Calculated properties

Crystal, System, Functional, Remark, Activation barrier [eV], Reverse barrier (from the adsorbed products) [eV], "Overall barrier (largest rise from any state to a later one, desorption included) [eV]"
hydroxylated m-HfO2(-111) with 2.3 terminal and 2.3 bridging OH per nm², "reaction O-H* + O-Mg(C5H5)* → (O)2Mg* + CpH (later ligand exchange; following O-H* + MgCp2 → O-Mg(C5H5)* + CpH; the grafted Mg is bonded to two O and one OH of the surface), A_cell = 1.31 nm²", RPBE//r2SCAN+rVV10, r2SCAN+rVV10 missed its lab check on barriers, 0.94, 0.05, 1.39